Task: estimate the r2SCAN result for cleavage on the (110) plane of BaTiO3 (P4mm) (tetragonal perovskite structure, a cut that shares one atomic plane's atoms between the two sides, with O outermost on both sides) (remark: in r2SCAN the structure is unstable, or nearly so, even before it's strained; this cut was chosen for its relaxed work, and a flat one may break fewer bonds).
Answer: rigid-body separation energy E$_{sep}$ at a crack opening of 1.05 Å 2.456 J/m², rigid-body separation energy E$_{sep}$ at a crack opening of 1.4 Å 3.124 J/m², rigid-body separation energy E$_{sep}$ at a crack opening of 1.9 Å 3.719 J/m², rigid-body separation energy E$_{sep}$ at a crack opening of 2.6 Å 4.107 J/m², rigid-body separation energy E$_{sep}$ at a crack opening of 3.6 Å 4.293 J/m² and rigid separation energy in the large-separation limit 4.364 J/m²